Computed values

F1 La1 O3 Se1 (space group P2_1/c, no. 14), (110)-oriented surface by DFT-r2SCAN -> γ_surf 0.43 J m-2
KTiO2(OH)·H2O (space group P1), (010) surface by DFT-r2SCAN (remark: may be polar) -> γ_surf 0.42 J m-2
Ge1 Sc2 Se1 (space group I4_1/amd, no. 141), (100)-oriented surface by DFT-r2SCAN -> γ_surf 0.73 J m-2
Bi1 K1 Te2 (space group R-3m, no. 166), (10-17)-oriented surface by r²SCAN+rVV10 -> γ_surf 0.37 J m-2
tetragonal Nb5Ge3, (111)-oriented surface by DFT-r2SCAN -> γ_surf 2.10 J m-2
La2 Mg2 O12 Sb1 Sr2 Ta1 (space group P1, no. 1), (1-12)-oriented surface by DFT-r2SCAN (remark: may be polar) -> γ_surf 1.51 J m-2
Cs15AgPd8I16Cl32 (space group Cm), (011) surface by DFT-r2SCAN -> γ_surf 0.12 J m-2
Cu1 Hf1 K1 Se3 (space group P2_1/m, no. 11), (100)-oriented surface by DFT-r2SCAN -> γ_surf 0.32 J m-2
Al7 In5 S18 (space group P1, no. 1), (110)-oriented surface by DFT-r2SCAN -> γ_surf 0.52 J m-2
O4 Pd1 Zn2 (space group P4_122, no. 91), (113)-oriented surface by DFT-r2SCAN (remark: may be polar) -> γ_surf 1.62 J m-2
Co3 Ga1 Sc2 (space group P6_3/mmc, no. 194), (0001)-oriented surface by DFT-r2SCAN -> γ_surf 1.75 J m-2
Ir4 Sr1 Zn8 (space group I4/mmm, no. 139), (111)-oriented surface by DFT-r2SCAN -> γ_surf 1.41 J m-2
Cu1 O2 Rh1 (space group P6_3/mmc, no. 194), (21-30)-oriented surface by r²SCAN+U -> γ_surf 1.50 J m-2
LSAO (space group I4mm, no. 107), (211)-oriented surface by DFT-r2SCAN -> γ_surf 1.42 J m-2
C8 Hf2 Sb1 Tl1 Zr7 (space group R3m, no. 160), (0001)-oriented surface by DFT-r2SCAN -> γ_surf 0.15 J m-2
tetragonal Mo5Si3 (space group I4/mcm), (211) surface by DFT-r2SCAN -> γ_surf 2.53 J m-2
Ag2 S12 W5 (space group P2, no. 3), (10-2)-oriented surface by r²SCAN+rVV10 -> γ_surf 0.85 J m-2
niobium(II) sulfide (space group I4_1md, no. 109), (116)-oriented surface by r²SCAN+rVV10 -> γ_surf 1.46 J m-2
Cd2 O1 Se1 (space group I-42d, no. 122), (110)-oriented surface by DFT-r2SCAN -> γ_surf 0.54 J m-2
Cu2 Hg1 S3 Si1 Te1 (space group Cm, no. 8), (001)-oriented surface by DFT-r2SCAN -> γ_surf 0.30 J m-2
tantalum triselenide (space group P2_1/m, no. 11), (001)-oriented surface by r²SCAN+rVV10 -> γ_surf 0.32 J m-2
ZrMo3O8 (space group P-3m1), (0001) surface by DFT-r2SCAN (remark: may be polar) -> γ_surf 1.92 J m-2
MgZr2Cu2 (space group P4/mbm), (310) surface by DFT-r2SCAN -> γ_surf 1.67 J m-2
Fe2Co3Ga (space group P-3m1), (10-13) surface by DFT-r2SCAN -> γ_surf 2.50 J m-2